{"formula": "rhombohedral Al1 N5 Sc4", "sg": "R-3m, #166", "case": "(0001)-plane biaxial strain: +2%, cell clamped out of plane", "xc": "PET-OMat-S (machine-learned potential)", "total energy per atom referenced to zero strain [meV/atom]": 13.44, "mean in-plane stress σ_∥ (positive = tensile) [GPa]": 9.502}